| Formula | Symmetry | Case | Theory | Remark | Result |
|---|---|---|---|---|---|
| AlSc2N3 | Immm | - | hybrid DFT (HSE06) | - | calculated band gap 1.6 eV |
| SnCoSm3 | Pm-3m | at the lattice parameters of La3CoSn | PET-OMat-S (machine-learned potential) | - | lowest optical phonon at the zone centre (negative if imaginary) 44.25 cm⁻¹ |
| BiAsSe | C2/m | at 1 GPa | rVV10 | without LO-TO splitting | top optical phonon 202 cm-1 |
| silicon diselenide (SiSe2) | I-42d | +1.2% equibiaxial strain in (001) | DFT (PBEsol) | - | energy relative to the unstrained cell 0.320 meV/atom; mean in-plane stress, positive in tension 0.219 GPa |